Formula, Space group, System, experimental value, Method, Result
ordered Ga0.4Al0.6P, "C2, No. 5", -, -, DFT-r2SCAN, density 3.056 g/cm³; mean distance to the nearest neighbour 2.365 Å; lattice constant a 12.22 Å; lattice constant b 5.464 Å; lattice constant c 8.638 Å; β of the conventional cell 135.0 °
O2SnZn, "P6_3mc, No. 186", -, -, rVV10, hole mass (harmonic mean over directions) 0.763 m_e
ordered Rb0.5Na0.5MgAs, "P4mm, No. 99", -, -, PBEsol+D3(BJ), energy of formation -0.69 eV per atom
ZnCdSe2, P4/mmm, -, -, BEEF-vdW, volume 22.4 Å³ per atom
GeO8Ti3, "Pmmm, No. 47", -, -, DSH, calculated smallest direct gap 3.833 eV
Al2As5In5P2, "R3m, No. 160", -, -, DFT-r2SCAN, mean electron mass 0.06 electron masses
GeMgPb3Te5, "R3m, No. 160", -, -, DFT-HSE06, energy of formation -0.46 eV per atom
As2Ca, "P2_1/m, No. 11", -, -, MACE-MPA-0 (machine-learned potential), volume 22.9 Å³ per atom
AuLiO4Sr2, "P4/mmm, No. 123", -, -, DFT (LDA), calculated band gap 1.25 eV
FH2K2Rb, "I4/mmm, No. 139", -, -, DD-RSH-CAM, calculated smallest direct gap 7.053 eV
AuCu5Ga2, "I4/mmm, No. 139", -, -, PBEsol+D3(BJ), density of states within about 0.2 eV of the Fermi level 0.294 states/eV per atom
TaB, Cmcm, -0.8% biaxial strain in the (001) plane, "unstrained TaB (Cmcm): band gap = 0 eV (a metal, no gap)", DFT-HSE06, calculated band gap 0.00 eV
Ag2Au2Nb, "Cm, No. 8", -, -, DFT-PBEsol, volume 16.8 Å³ per atom
AuLa5S8, "I-4, No. 82", -, -, DFT-PBEsol, volume 22.6 Å³ per atom
CoZr3, "Cmcm, No. 63", +1.5% shear strain between [010] and [001], -, r2SCAN+SOC, density of states within about 0.2 eV of the Fermi level 1.169 states/eV per atom
Cu2MgSeSnTe3, "Cm, No. 8", -, -, DFT-HSE06, calculated band gap 0.94 eV